First-principles data

## BPSe4 (space group P222, #16)
HSE06 results
calculated energy gap: 2.16 eV

## PuCs2Se2Cl2 (space group I4/mmm, #139)
HSE06 results
calculated energy gap: 0.00 eV

## DyTbK2Se4 (space group P2/m, #10)
r2SCAN+rVV10 results
remark: 4f levels left out
calculated energy gap: 2.22 eV

## LaCa2SbN (space group P4/mmm, #123)
r²SCAN results
calculated energy gap: 0.00 eV

## Al8Cr4Tb (space group I4/mmm, #139)
r²SCAN results
remark: 4f levels left out
calculated energy gap: 0.00 eV

## C30H40S8 (space group P-1, #2)
HSE06 results
calculated energy gap: 2.30 eV

## Tl5AuSb2 (space group R-3m, #166)
r2SCAN+rVV10 results
calculated energy gap: 0.00 eV

## Sc6BiSb3As2 (space group C2/m)
HSE06 results
calculated energy gap: 0.00 eV

## Zn9Ag2Sr3 (space group Immm, #71)
r²SCAN results
calculated energy gap: 0.00 eV

## FeCaO3 (space group P-1, #2)
HSE06 results
calculated energy gap: 2.44 eV

## Ag2PtMg8 (space group C2/m, #12)
r²SCAN results
calculated energy gap: 0.00 eV

## Pt3MgO6 (space group Cmmm, #65)
GW (G0W0@r2SCAN) results
calculated energy gap: 1.19 eV

## C10H14N2O4 (space group P-1)
r2SCAN+rVV10 results
calculated energy gap: 1.42 eV

## HfRuIrAl (space group F-43m)
HSE06 results
calculated energy gap: 0.60 eV

## Bi2CaB4O10 (space group P-1, #2)
HSE06 results
calculated energy gap: 4.88 eV

## RhRaNaF6 (space group P312, #149)
HSE06 results
calculated energy gap: 4.66 eV